Crystal, Symmetry, Functional, Remark, Energy of mixing from Ni3In and Ni3Sb in the Pm-3m structure [meV/atom]
Ni9In2Sb, P-3m1, LDA, doubtful: it includes the strain energy of another functional's geometry, -26.75